* Ag2CuInS4 (100) (I-4), 14.0 Å thick: r2SCAN+D3(BJ)-ATM work function 5.46 eV
* In7GaAsSb7 (P1), neutral In vacancy (VIn) (site 5 of 7), 48-atom supercell: DFT-PBEsol (remark: doubtful: the moment doesn't fit the electron count, so bands are partly filled on this k-mesh) net spin moment of the cell 0.536 μB, largest spin moment on one atom 0.057 μB
* TaN (110) (I41md), 17.4 Å thick: HISS+SOC computed band gap 0.70 eV [expt.: bulk TaN (ε, hexagonal B35): band gap 0 eV (a metal, no gap)]
* Bi3Te2S (P-3m1), W substituting for Bi (next to 3 S), 16.7% W: DFT-PBEsol (remark: doubtful: the moment doesn't fit the electron count, so bands are partly filled on this k-mesh) computed gap between filled and empty levels 0.000 eV
* ordered InAs0.2Sb0.8 (100) (I-4), 20.3 Å thick: HISS+SOC ionization potential 4.52 eV
* LiRhSe2 (P-3m1): MS2 (remark: doubtful) mean electron mass 0.54 electron masses
* HfTiPt3Ni3 (Fmmm): MACE-MPA-0 (machine-learned potential) volume 14.2 Å³ per atom
* HfZrRuCo (F-43m): r2SCAN+SOC computed band gap 0.00 eV
* Mg3CdCu6Ga2 (P3m1): DFT-PBEsol computed band gap 0.00 eV
* Ca8Y (I4/mmm), neutral interstitial O atom (O_i), 27-atom supercell: vdW-DF3-opt2 density of states within about 0.4 eV of the Fermi level 1.308 states/eV per atom
* In4PAsSb2 (P3m1), Bi substituting for As (BiAs), sublattice concentration 1/4: DFT-r2SCAN lattice constant a 4.462 Å, lattice constant c 14.69 Å, mean distance from the doped site to its 4 nearest neighbours 2.859 Å, change in volume per atom 1.892 %
* Ir5Pt (010) (Cmmm), 11.6 Å thick: r2SCAN+SOC (remark: doubtful: it includes the strain energy of another functional's geometry) surface energy 3.25 J/m²